Calculated properties

* orthorhombic TiNiSi, (1 0 1) face: the study of adsorption in BEEF-vdW (on RPBE's structures) BEEF-vdW ensemble spread of the H* binding energy 0.06 eV, BEEF-vdW uncertainty in the adsorption energy of OH 0.23 eV, BEEF-vdW ensemble spread of the difference between the H* and OH* binding energies 0.20 eV